r2SCAN run on MgO2 (space group Pa-3), (110) facet, 3.4 Å film finished: ionization potential = 6.22 eV
HISS+SOC run on Ga3Al2PAs4 (space group Cm), (010) facet, 8.0 Å film finished: ionization potential = 5.93 eV
HSE06 run on Rb3AuSn4 (space group Pmmn), (100) surface, 17.7 Å film finished: ionization potential = 3.26 eV
MGGAC run on Pb2CdS3 (space group Immm), (001) facet, 12.1 Å film finished: ionization potential = 4.98 eV
PBEsol run on BaAg2GeS4 (space group I222), (010) facet, 10.3 Å film finished: ionization potential = 5.12 eV
WC run on BiInSe3 (space group Pnma), (100) facet, 4.9 Å film finished: ionization potential = 5.56 eV
r2SCAN+D4+SOC run on LaOH (space group R-3m), (11-20) facet, 6.0 Å film finished: ionization potential = 3.94 eV
PBEsol run on YAgSe2 (space group P-3m1), (11-20) facet, 16.1 Å film finished: ionization potential = 5.09 eV
HSE06 run on Mo2SSe2Te, two-dimensional (2D) nanosheet (remark: doubtful) finished: ionization potential = 5.38 eV
BLYP run on Mg2RuH6 (space group Fm-3m), (111) facet, 3.8 Å film finished: ionization potential = 4.98 eV
HISS+SOC run on Hf2PtSe3Te3, sheet finished: ionization potential = 5.20 eV
r2SCAN run on MgCdZnSe3 (space group P6_3mc), (10-10) facet, 10.8 Å film finished: ionization potential = 5.94 eV
PBEsol run on Gd2S3-type Sc2O3, (100) facet, 11.2 Å film finished: ionization potential = 6.67 eV
r2SCAN+rVV10 run on La2FeSnO6 (space group R-3), (11-20) facet, 5.8 Å film (remark: not the ground state) finished: ionization potential = 4.58 eV
r2SCAN-L run on BaMgF4 (space group Cmcm), (010) facet, 21.6 Å film finished: ionization potential = 8.13 eV
sX-LDA run on LiNbWO6 (space group P-42_1m), (100) facet, 7.0 Å film finished: ionization potential = 9.21 eV